ScMo3B4 [Amm2] by r²SCAN → Fermi-level DOS projected onto Sc 3d orbitals (per eV per Sc atom) 0.30, Fermi-level DOS projected onto Mo 4d orbitals (per eV per Mo atom) 0.70, Fermi-level DOS projected onto B 2p orbitals (per eV per B atom) 0.086
Ba2InSi [Amm2] by r²SCAN → single-crystal elastic constant C44 17.9 GPa, single-crystal elastic constant C55 7.8 GPa, single-crystal elastic constant C66 18.6 GPa